Within r²SCAN ΔSCF on r²SCAN+rVV10 geometries, a surface O atom (bonded to H and 3 La, and to Mo of the adsorbate; donating an H bond to Cl; 0.1 Å below the adsorbate-free surface's top heavy atom) beside intact adsorbed MoO2Cl2 on hydroxylated h-La2O3(0001) with 10.0 OH nm⁻² (adsorbed at a surface density of 0.83 × 10¹⁴ per cm²) (remark: its lab check passed, but had no case like this; one of several forms of this termination; the surface is metastable, as it has a lower form; partly dissociated, with a bond stretched by over 18%; the substrate's O line converged slowly; a bond of the surface opens) is found to have an initial-state part of the O 1s shift (relative to the substrate's own line) of 1.30 eV.